Simulation summary

1. amorphous SiO$_{2}$ with an orthorhombic HfO$_{2}$(100) overlayer, mean line of the regular Hf atoms inside the orthorhombic HfO2 in a stack: PBEsol on HSE06 geometries (remark: one small model of the interface; the frozen core made Hf's shifts 21% too large in test molecules) standard deviation of per-atom Hf 4f shifts in the initial-state approximation 0.08 eV
2. bcc W(110) / Pd3Si-terminated Fe2P-type Pd2Si(0001) junction, bottom-to-top order, 21:4 surface-cell match, maximum strain 1.9%, 14° twist between close-packed rows of successive crystals: LAK + Landauer transport (remark: the same calculation in r2SCAN missed its lab check on sharp joins of pure metals; an idealized interface; may not be converged) area-specific resistance 3.48 fΩ m², average electron reflection coefficient, incident from the bottom W 73.0 %, mean R for electrons entering the interface from the upper Pd$_{2}$Si 60.6 %, G/A (Landauer) 0.1921 ×10¹⁵ S/m²